Calculated properties

Crystal	Symmetry	Theory	Remark	Heat of formation [eV per atom]
Hf$_2$AgAs$_4$	P$\bar{4}$m2, No. 115	HSE06 hybrid DFT	doubtful: it includes the strain energy of another functional's geometry	-0.69
Sc$_3$Ir$_2$Hg$_3$	P$\bar{6}$2m, No. 189	r2SCAN+SOC	-	-0.71